r2SCAN+rVV10 predicts that polar orthorhombic (Pca21) Hf0.5Zr0.5O2 with Ba on 6.25% of the cation sites and compensating vacancies on 3.12% of the O sites ((111) film at 0% biaxial strain, one quasi-random Hf15Zr15Ba2O62 cell) has a mean BEC of Ba of 2.85 e, a mean BEC of Hf of 5.21 e, a mean BEC of Zr of 5.27 e and a mean BEC of O of -2.63 e.